Calculated properties

Formula; Space group; Method; Result
Tl3VO4; Imm2; r²SCAN; "density 7.68 g/cm³; energy above competing phases 7 meV/atom; cohesive energy 4.45 eV/atom"
As2Cu3Sc; P-3m1, No. 164; r²SCAN; "density 7.04 g/cm³; energy above competing phases 73 meV/atom; cohesive energy 4.04 eV/atom; states at Fermi level 0.07 per eV per atom"